First-principles data

| compound | system | method | remark | result |
|---|---|---|---|---|
| sinoite (disilicon dinitride oxide) | Va_{N} defect | HSE06 | v_N can rearrange into a lower defect | M_tot (q = +1) 0 Bohr magnetons; M_tot (q = -1) 0 Bohr magnetons; M_tot (q = -2) 1 Bohr magnetons |
| germanium (Ge) | interstitial sulfur (S_{i}) diffusion, charge state 0 | HSE06 | - | three-dimensional diffusion barrier 1.57 eV |